Computed values

Hf2S2SeTe (P3m1), neutral Li interstitial, 24-atom cell / r2SCAN+D3(BJ) / density of states N(E) averaged over approximately E_F ± 0.4 eV: 0.276 states/eV per atom
WMoGeSi3 (P4mm), neutral Ge vacancy, 24-atom cell, from the pure elements / PET-OMat-S (machine-learned potential) / defect formation energy: 1.67 eV
ZrSnS4 (No. 10), freestanding sheet, 1-layer slab / r2SCAN+rVV10 / ionisation energy: 6.93 eV
TiSn3S4Te4 (No. 160) / rev-vdW-DF2 / density of states N(E) averaged over approximately E_F ± 0.4 eV: 0.393 states/eV per atom
CoNiSi4 (No. 166), point defect Ni_i^{×}, 24 atoms/cell / GGA-PBE (remark: doubtful: the average over energy may be far from the value at the Fermi level itself, and can even change the other way) / density of states N(E) averaged over approximately E_F ± 0.4 eV: 0.212 states/eV per atom
wurtzite CdTe (P63mc), (10-10) surface, 11.9 Å film / GGA-PBEsol / average distance from each atom to its closest neighbor: 2.768 Å / vertical distance between the film's topmost and bottommost nuclei: 9.829 Å / shortest interatomic distance d_min: 2.703 Å
Ba2PbAs2O8 (No. 1) / GGA-PBEsol / ΔE_mix vs. C2 Pb3As2O8 and C2 Ba3As2O8: 2.572 meV atom⁻¹
SiGe (R-3m), Sb substituting for Ge, 1 in 14 / r2SCAN meta-GGA / cell parameter a: 3.944 Å / cell parameter along the c axis: 19.34 Å / doped-site bond distance d_avg, averaged over the 4 nearest neighbours: 2.601 Å / change in cell volume per atom: 1.536 %
RuAl2 (No. 123), point defect Ge_Al, substituted fraction x = 1/16 / GGA-PBE (remark: doubtful: it includes the strain energy of another functional's geometry) / ΔE_sub: 0.70 eV
Cd2SeS(100) surface (No. 31), 4.3 Å thick film / GGA-PBE / electron affinity χ: 3.89 eV
CuAu-type NaBi(110) surface, 19.2 Å thick film / r2SCAN+D4 (remark: doubtful: it includes the strain energy of another functional's geometry) / E_surf: 0.34 J/m²
LiAg2Cd(110) surface (No. 225), 7.0 Å thick film / PBE+D3 (remark: doubtful) / density of states N(E) averaged over approximately E_F ± 0.2 eV: 0.382 states/eV per atom